Computed values

compound & case & functional & remark & result \\
\hline
Si-substituted GaAs (F-43m, 3.12% Si occupancy on the As site, 6.9×10²⁰ cm⁻³) & periodic dopants in charge state q = 0, undoped lattice parameters from r2SCAN, w/o SOC & LAK on r²SCAN geometries & the same calculation in HSE06 missed its lab check & upward shift of the absorption onset energy 0.378 eV; free-hole optical mass m_opt 0.424 m_e; ωp (unscreened) 1.49 eV \\
Ru(0001)-p(2×2)-O (θ = 1/4, hcp sites) & C atom (in C7H9; bonded to H and 2 C, and to Ru of the surface; C-C 1.43 to 1.45 Å, C-surface Ru 2.23 Å; one of 3 alike) of the adsorbed product of the step Ru(EtCp)2 → Ru(EtCp)* + EtCp*, adsorbed at an areal density of 0.99/nm² & r²SCAN+rVV10 & the product may have lower forms & internuclear distance of the carbon-hydrogen bond 1.08 Å; height above the topmost non-hydrogen atom of the adsorbate-free surface 1.1 Å \\
the aqueous oxidation of the Si-Ge bond of Si(OSiH3)(GeH3)2-GeH3 (a cluster model of SiGe under its native oxide) by peracetic acid & 3 further explicit waters, etchant at 1 mol/L, one-step oxidation & ωB97M-V/C-PCM//B3LYP-D4 & this method missed its lab check; ωB97M-V's barriers for Ge and SiGe are far above those from measured etch rates & maximum Gibbs energy rise from the reactants or any minimum to a later transition state at 25 °C 115.6 kJ mol⁻¹; log10 of the per-bond transition state theory rate in s⁻¹ at 25 °C in 1 M etchant -7.5 \\
scission of surface-bound Ir(PF3)2 into surface-bound Ir(PF3) and PF3 on the Al/Ir termination of IrAl(110) & - & optB88-vdW//rev-vdW-DF2 & this method puts whole depositions too far uphill & ΔrE for separately adsorbed species 0.13 eV \\
SiMe2Cl2 adsorbed on amorphous Al2O3 with 7.2 OH per nm² & associative (non-dissociative) adsorption at 0.90 nm⁻² & RPBE-D3//r²SCAN+rVV10 & not checked against measurements; one small patch, and a learned potential made the glass; the surface is metastable, as it has a lower form; at best metastable, as a reacted form is lower in r2SCAN+rVV10 & adsorption energy E_ads (negative = exothermic) -0.68 eV \\
monoclinic ZrO2 with a (-211) twin boundary & - & HSE & not checked against measurements; a lower structure may exist & grain-boundary energy, γGB 1.355 J m⁻² \\
otherwise H-covered Si0.25Ge0.75(001)-2×1 & reaction Si2H6(g) → SiH3* + SiH3* (dissociative adsorption) at the two atoms of one dimer (bare Si and bare Si), 2.51 nm² cell & transition-state theory on RPBE//r²SCAN+rVV10 & r2SCAN+rVV10 missed its lab check on barriers; one random arrangement of the alloy & log10 of the number of barrier crossings per second per free site from the gas at 1 Torr, 300 °C -4.8; log10 of the number of barrier crossings per second per free site from the gas at 1 Torr, 400 °C -3.8; log10 of the number of barrier crossings per second per free site from the gas at 1 Torr, 500 °C -3.0 \\
chlorine substituting for oxygen in amorphous indium zinc oxide with In:Zn = 1:1 & at the oxygen site whose three bonds to indium measured 2.08, 2.12 and 2.15 Å before defect formation & HSE06 (relaxed in HSE06) & a learned potential made the glass; not checked against measurements; one site in one model; may include the glass's own relaxation; includes a lasting rearrangement of the glass & transition level (+/-) below Ec -0.53 eV \\
α-cristobalite SiO2(101) with 4.9 single Si-OH groups per nm² & etch step (*CH2)(*O)2SiF + CH3F(g) → (*O)2SiF2 + *CH2(CH3) (CH3F breaking the Si-C back bond; CH2 in place of one of the site's O neighbours), A = 1.63 nm² per surface cell & transition-state theory on ωB97M-V//r²SCAN+rVV10 & r2SCAN+rVV10 missed its lab check on barriers & common logarithm of the reaction frequency per free site in s⁻¹ at 25 °C, gas supplied at 1 Torr -50.0; common logarithm of the reaction frequency per free site in s⁻¹ at 250 °C, gas supplied at 1 Torr -27.6; common logarithm of the reaction frequency per free site in s⁻¹ at 600 °C, gas supplied at 1 Torr -15.4; common logarithm of the elementary-step rate constant in s⁻¹ at 25 °C, referenced to the adsorbed state -45.2; common logarithm of the elementary-step rate constant in s⁻¹ at 250 °C, referenced to the adsorbed state -20.8; common logarithm of the elementary-step rate constant in s⁻¹ at 600 °C, referenced to the adsorbed state -7.8 \\
gas-phase DEA reaction SO(OH)2 + e⁻ → SO2(OH)⁻ + H & parent molecule: sulfurous acid & ωB97M-V//ωB97X-D3(BJ) & not checked against measurements & thermodynamic energy threshold E_thr at 0 K 0.53 eV \\
N on O's site in amorphous Ga-Zn oxide (Ga:Zn = 1:2) & at an O site originally bonded to Ga at 1.85 Å, Zn at 1.97 Å, Zn at 2.02 Å, Zn at 2.12 Å & HSE06 (relaxed in HSE06) & a learned potential made the glass; not checked against measurements, and a related check on crystals missed; one site in one model & effective Hubbard correlation energy U of the defect 0.86 eV \\
an extra H atom in amorphous Cu50Zr50 & in one cell, at the most stable site, with nearby atoms Zr 2.02, Zr 2.05, Zr 2.07, Zr 2.08 Å away, without zero-point energy & r²SCAN & this method missed its lab check on diffusion barriers; a learned potential made the glass & solution energy per atom at the most stable site relative to H2 gas -0.93 eV \\
amorphous 4:1:1 indium-gallium-zinc oxide & 11 O atoms (those within 4 Å of the defect) at interstitial H (charge -1; as H on metal; nearest metals In at 1.8 Å, In at 2.0 Å, In at 2.9 Å, In at 3.0 Å and Ga at 3.0 Å) & r²SCAN & not checked against measurements; a learned potential made the glass; usually not the lowest form at this charge; without the cell's charged background, about 0.2 eV higher per unit of positive charge & initial-state contribution to the mean oxygen 1s binding-energy shift from the same atoms in the absence of the defect -0.15 eV \\
the reaction cyclo[CH(SiI)CHCHCHCH]* → cyclo[CH(Si)CHCHCHCH]* + I* on Si-terminated NbSi2(10-12) & - & r²SCAN+rVV10//rev-vdW-DF2 & not checked against measurements & ΔrE for separately adsorbed species -0.83 eV \\
bare rutile TiO2(110) & reaction Ti* + MoF6(g) → [1 Mo in Ti's place, with 2 F adsorbed]* + TiF4(g) at a top Ti atom (originally bonded to 5 O), 1.15 nm² cell & r²SCAN+rVV10 & not checked against measurements; sensitive to the slab's thickness & ΔE of the conversion reaction -2.28 eV \\
InGaZnO4 in the amorphous phase & O atom (bonded to 1 In, 1 Ga and 1 Zn at 1.79 to 2.09 Å), defect-free, melt-quenched sample 1 & HSE06 on r²SCAN geometries & such values missed their lab check; a learned potential made the glass & ¹⁷O C_Q 5.15 MHz \\
aqueous conversion of [Mn(HO2)2(H2O)4] (octahedral, sextet, ligand bound by 2 O, protonated at O ×2) to [Mn(HO2)(H2O2)(OH)(H2O)2] (trigonal bipyramidal, sextet, ligand bound by 1 O and 1 OH, protonated at O ×2 and coordinated O) & balanced by liquid water; ligand, in any protonation state: peroxide & ωB97M-V/SMD//B3LYP-D4 with no outer waters & not checked against measurements & standard ΔG at 25 °C 7.8 kJ mol⁻¹ \\
Pca2₁ Hf0.5Zr0.5O2 with La on 6.25% and Ta on 6.25% of the cation sites & (001) film, εxx = εyy = 0%, single SQS cell (Hf14Zr14La2Ta2O64) & HSE06 on r²SCAN+rVV10 geometries & not checked against measurements & computed energy gap (counting any defect levels) 5.26 eV \\
adsorbed CH3N(CH3)CH2CHN(CH3)CH3 on Si-terminated NiSi2(111) & - & optB88-vdW//rev-vdW-DF2 & the same calculation in rev-vdW-DF2 missed its lab check & formation energy relative to CH4(g), NH3(g) and H2(g) 4.61 eV \\
Si(001)-(2×1) with all other surface sites capped by H & reaction SiH2Cl2(g) → SiH2Cl* + Cl* (dissociative adsorption; SiH2Cl goes to the Si atom and Cl to the Sb atom) at the two atoms of one dimer (bare Si and bare Sb), lateral cell area of 2.36 nm² & HSE06-D3(BJ)//r²SCAN+rVV10 & r2SCAN+rVV10 missed its lab check on barriers; other bonds change too; the surface rearranged as it relaxed & activation barrier relative to the start of the reaction pathway 1.14 eV; ΔE‡ measured from the infinitely separated reactants 0.63 eV; barrier for the reverse reaction 0.83 eV; overall activation energy, largest rise from any state to a later one 1.14 eV \\
F⁻-mediated hydrolysis of the Si–O linkage in the SiO2 model compound SiF3-OSiH3 under aqueous conditions & associative attack at 1 molar etchant, with 3 more water molecules included explicitly & ωB97M-V/C-PCM//B3LYP-D4 & this method missed its lab check & G(reactant complex) − G(separated reactants) at 25 °C 33.7 kJ mol⁻¹; relative Gibbs energy of intermediate 1 (adduct, 25 °C, separated reactants = 0) -34.1 kJ mol⁻¹; ΔG(separated reactants → transition state 2) for forming the Si–O bond at 25 °C -19.2 kJ mol⁻¹; G(INT2, adduct) − G(separated reactants) at 25 °C -39.0 kJ mol⁻¹; Gibbs free energy of the third intermediate (adduct) relative to the separated reactants at 25 °C 2.4 kJ mol⁻¹; ΔG‡ of TS4 measured from the separated reactants at 25 °C (Si–F scission and H transfer) 17.8 kJ mol⁻¹ \\
amorphous HfO2 capacitor with TaN(001) electrodes and 4.8 excess O atoms per nm² & Hf atom (bonded to 8 O at 2.02 to 2.48 Å; 3.5 Å into the amorphous HfO2 from the electrode's outer plane) in a stack & r²SCAN & one small model of the interface; the stack has a lower, rebuilt form & Bader atomic charge QB(Hf) in the electronic ground state 2.75 e \\
product complex of the gas-phase protolysis Cu(acac)2 + HCl → Cu(acac)Cl + Hacac & doublet; Hacac: acetylacetone (enol), acac: acetylacetonate & ωB97M-V//ωB97X-D3(BJ) & not checked against measurements & ΔH_298 with respect to the isolated reactants -36.3 kJ mol⁻¹ \\
As_Se point defect in suspended monolayer 2H-WSe2 & - & dielectric-dependent range-separated hybrid r²SCAN & - & stable charge state at midgap Fermi level -1 e; most positive stable charge state 0.00 e; smallest stable q (signed) -1 e \\